Computed values

Crystal; System; Method; Remark; Voronoi atomic spin population ρ [electrons]; Spin-up minus spin-down s occupation in the atom's PAW sphere [electrons]; p contribution to the site's PAW-sphere spin magnetisation [electrons]; d-orbital spin population in the atom's PAW sphere [electrons]
Si; interstitial C atom adjacent to As at a substitutional site, charge 0, spin 1/2, about Cs symmetry, nucleus: Si with 4 Si at 2.35 to 2.36 Å, 3.32 Å from the atom with the most spin, mean of 2 alike; HSE06; sensitive to the k-mesh; 0.032; 0.004; 0.012; 0.001